formula	space group	functional	remark	E_form [eV per atom]	expt.
orthorhombic Pd2In4MgSr	#71	SevenNet-0 (machine-learned potential)	-	-0.52	-
Ta2IrPtCu2Al2	P-4m2	r2SCAN+SOC	doubtful: it includes the strain energy of another functional's geometry	-0.49	-
Sr2Cu3Sn	R-3m	DFT-r2SCAN	-	-0.10	-
tetragonal LuBa2O3Cl	#129	WC	doubtful: it includes the strain energy of another functional's geometry	-3.22	-
orthorhombic ZnP2 (zinc diphosphide)	#33	r2SCAN+rVV10	-	-0.31	ZnP2 (phase not stated): formation enthalpy -101.7 kJ/mol (298 K, relative to white phosphorus)
NaSrLaBr6	P3	DFT-r2SCAN	-	-2.35	-
orthorhombic Cu2CaO3	#65	r2SCAN-L	-	-1.52	-
hexagonal ZnAu3	#187	DFT-PBEsol	-	-0.09	-
trigonal MoCrSi4C6	#156	BLYP	doubtful: it includes the strain energy of another functional's geometry	0.02	-
Ti2Pt2Cu2InAl	P-4m2	PET-OMat-S (machine-learned potential)	-	-0.60	-
triclinic AlInCu2Se3S	#1	DFT (LDA)	doubtful: it includes the strain energy of another functional's geometry	-0.55	-
orthorhombic GaIn2Co3Sc6	#65	DFT-HSE06	doubtful	-0.61	-